V2Ni3Pt (#25)
functional: r²SCAN
closest V–Ni contact distance: 2.45 Å
dNN(Ni–Ni): 2.48 Å
closest V–Pt contact distance: 2.61 Å

Zr3Cu2AuAl3 (P-62m)
functional: r²SCAN
closest Cu–Al contact distance: 2.51 Å
closest Au–Al contact distance: 2.65 Å
closest Zr–Au contact distance: 2.83 Å

V6SnSb (#38)
functional: r²SCAN
dNN(V–V): 2.41 Å
closest V–Sb contact distance: 2.76 Å
closest V–Sn contact distance: 2.76 Å

ZrPtSi3 (#10)
functional: r²SCAN
closest Pt–Si contact distance: 2.31 Å
dNN(Si–Si): 2.33 Å
closest Zr–Si contact distance: 2.81 Å